| Formula | Symmetry | System | Method | Remark | Result |
|---|---|---|---|---|---|
| InGeS3 | P-31m | isolated sheet, 4 monolayers | r2SCAN+D3(BJ)-ATM | - | theoretical band gap Eg 1.65 eV |
| BaPd2Ge | R-3m | (11-20) surface, 4.4 Å thick layer | DFT (r2SCAN) | - | D(E) averaged from about 0.2 eV below to about 0.2 eV above EF 0.282 states/eV per atom |
| Cd4ZnS5 | I-4 | As substituting for S (next to 4 Cd), 1 in 15 | WC | doubtful: the moment doesn't fit the electron count, so bands are partly filled on this k-mesh | theoretical largest energy gap near the Fermi level 0.615 eV; theoretical highest occupied to lowest unoccupied eigenvalue gap 0.000 eV |
| V4NiGa | Cmmm | - | hybrid DFT (HSE06) | doubtful: it includes the strain energy of another functional's geometry | formation enthalpy -0.28 eV per atom |
| NbMo3 | Fm-3m | (110) surface, 4.5 Å thick layer | DFT-PBEsol | - | workfunction 4.41 eV |
| LaNiSi2 | R-3m | (11-20) surface, 7.8 Å film | DFT (LDA) | - | workfunction 3.82 eV |
| SnGe4Si | Cm | - | DFT (r2SCAN) | - | atomic volume 24.1 Å³ per atom |
| HfRhCuAl | F-43m | - | optPBE-vdW | doubtful: it includes the strain energy of another functional's geometry | formation enthalpy -0.63 eV per atom |